Computed values

Formula	System	Theory	Nearest surface Ni distance from adsorbate Al [Å]	Shortest Al-Al bond length at the adsorbate/surface interface [Å]	Nearest surface Ni distance from adsorbate H [Å]	d_Al–C of the adsorbed species [Å]	d_C–H of the adsorbed species [Å]	d_Al–H of the adsorbed species [Å]
AlH(CH3) adsorbed on Al/Ni-terminated NiAl(110) precovered with 5.3 CH3 per nm²	0.94 nm² cell	rev-vdW-DF2	2.32	2.82	1.56	1.96	1.10	1.89